DFT results

With LDA on r2SCAN+rVV10 geometries, we obtain for an unsupported 6-cation-layer (001) slab cleaved from ferroelectric o-HfO₂ (Pca21) ([001] polar axis, 1×2 in-plane cell, 2 × (OH⁻ added to the positive side, H⁺ to the negative side), 1 × Hf→Be substitution and 1 × O vacancy in each 52 Å² cell, dopants at mid-thickness) (remark: not checked against measurements; includes a rearrangement of a face) an energy of solution per Be ion, wurtzite BeO taken up, monoclinic HfO₂ given off of 1.565 eV per Be. With one-shot HSE06 on r2SCAN+rVV10 orbitals and geometries, we obtain for a t-ZrO₂ (101) slab in vacuum (P42/nmc, 6 cation layers) (indexing cell 3.6 × 3.6 × 5.2 Å, adsorbates: none, defects per 45 Å² cell: 1 Be_Zr and 1 V_O, dopant location: middle layers) (remark: not checked against measurements; the doped film is only metastable) an energy of solution per Be ion, wurtzite BeO taken up, monoclinic ZrO₂ given off of 2.409 eV per Be.